First-principles data

At the PBEsol on r2SCAN geometries level, one impact of a neutral 25 eV Ar atom on H-Si(111) with one Si-H bond on each topmost Si atom (incident along the normal, on a line that passes 1.72 Å from H 1.5 Å above the top and 1.72 Å from Si at the top, slab at 0 K, at the moment of the greatest force on the projectile) (remark: not checked against measurements; one trajectory, not a mean) shows a potential energy change ΔE_pot from the resting slab and far-off projectile of 15.26 eV.
At the r2SCAN+rVV10 on r2SCAN geometries level, one impact of a neutral 50 eV Ar atom on β-Si3N4(0001) with 6.0 NH2 and 6.0 NH groups per nm², F-substituted at 4.0 NH2 sites per nm² (incident along the normal, on a line that passes 1.43 Å from F 0.2 Å below the top and 1.64 Å from H 0.8 Å below the top, slab at 0 K, at the moment of the greatest force on the projectile) (remark: not checked against measurements; one trajectory, not a mean) shows a potential energy change ΔE_pot from the resting slab and far-off projectile of 20.41 eV.
According to RPBE on r2SCAN geometries, one impact of a neutral 25 eV Ar atom on hydroxylated monoclinic HfO2(-111), with 2.3 terminal OH and 2.3 bridging OH per nm², after adding 6.1 HF per nm² (incident along the normal, aimed at a point 0.1 Å from the highest Hf atom, on a line that passes 1.56 Å from H 0.9 Å above the top and 1.62 Å from H 0.8 Å above the top, slab at 0 K, at the moment of the greatest force on the projectile) (remark: not checked against measurements; one trajectory, not a mean) has a potential energy change ΔE_pot from the resting slab and far-off projectile of 9.81 eV.
According to PBEsol on r2SCAN geometries, one impact of a neutral 50 eV Ar atom on clean (100) surface of TiN (incident at 55° from the normal, on a line that passes 1.00 Å from N at the top and 0.68 Å from Ti 0.2 Å below the top, slab at 0 K, at the moment of the greatest force on the projectile) (remark: not checked against measurements; one trajectory, not a mean) has a potential energy change ΔE_pot from the resting slab and far-off projectile of 17.20 eV.
According to RPBE on r2SCAN geometries, one impact of a neutral 50 eV Ar atom on bare Cu(111) surface (incident at 75° from the normal, on a line that passes 1.76 Å from Cu at the top and 1.16 Å from Cu at the top, slab at 0 K, at the moment of the greatest force on the projectile) (remark: not checked against measurements; one trajectory, not a mean) has a potential energy change ΔE_pot from the resting slab and far-off projectile of 4.75 eV.
According to RPBE on r2SCAN geometries, one impact of a neutral 15 eV Ar atom on GaN(0001) with three Cl for every four top Ga atoms (incident along the normal, aimed at a point 0.1 Å from the highest Ga atom, on a line that passes 1.78 Å from Cl 1.8 Å above the top and 1.85 Å from Cl 1.8 Å above the top, slab at 0 K, at the moment of the greatest force on the projectile) (remark: not checked against measurements; one trajectory, not a mean) has a potential energy change ΔE_pot from the resting slab and far-off projectile of 6.16 eV.
At the PBEsol on r2SCAN geometries level, one impact of a neutral 5 eV F atom on bare Mo(110) (incident along the normal, on a line that passes 0.87 Å from Mo at the top and 0.84 Å from Mo 2.1 Å below the top, slab at 0 K, at the moment of the greatest force on the projectile) (remark: not checked against measurements; one trajectory, not a mean) shows a potential energy change ΔE_pot from the resting slab and far-off projectile of 1.14 eV.
According to r2SCAN meta-GGA, one impact of a neutral 15 eV Ar atom on bare a-InGaZnO4 (incident along the normal, aimed at a point 0.1 Å from the highest In atom, on a line that passes 1.69 Å from O at the top and 0.10 Å from In 1.2 Å below the top, slab at 0 K, at the moment of the greatest force on the projectile) (remark: not checked against measurements; one trajectory, not a mean; a learned potential made the glass) has a potential energy change ΔE_pot from the resting slab and far-off projectile of 10.71 eV.
According to PBEsol on r2SCAN geometries, one impact of a neutral 25 eV Ar atom on HCl-dosed α-quartz SiO2(0001) (9.7 geminal silanols nm⁻², 2.8 HCl nm⁻²) (incident along the normal, on a line that passes 1.88 Å from Cl 2.1 Å above the top and 0.48 Å from H 0.6 Å above the top, slab at 0 K, at the moment of the greatest force on the projectile) (remark: not checked against measurements; one trajectory, not a mean) has a potential energy change ΔE_pot from the resting slab and far-off projectile of 7.48 eV.
According to r2SCAN meta-GGA, one impact of a neutral 50 eV Ar atom on bare W(110) surface (incident at 55° from the normal, on a line that passes 1.26 Å from W at the top and 1.01 Å from W at the top, slab at 0 K, at the moment of the greatest force on the projectile) (remark: not checked against measurements; one trajectory, not a mean) has a potential energy change ΔE_pot from the resting slab and far-off projectile of 17.42 eV.
According to r2SCAN meta-GGA, one impact of a neutral 25 eV Ar atom on uncovered (-111) face of ZrO2 in the monoclinic phase (incident along the normal, on a line that passes 0.79 Å from O 1.2 Å below the top and 1.61 Å from Zr 1.2 Å below the top, slab at 0 K, at the moment of the greatest force on the projectile) (remark: not checked against measurements; one trajectory, not a mean) has a potential energy change ΔE_pot from the resting slab and far-off projectile of 12.02 eV.
According to RPBE on r2SCAN geometries, one impact of a neutral 25 eV F atom on monolayer MoS2 (incident along the normal, aimed at a point 0.1 Å from the highest Mo atom, on a line that passes 1.77 Å from S at the top and 1.80 Å from S at the top, slab at 0 K, at the moment of the greatest force on the projectile) (remark: not checked against measurements; one trajectory, not a mean) has a potential energy change ΔE_pot from the resting slab and far-off projectile of 20.02 eV.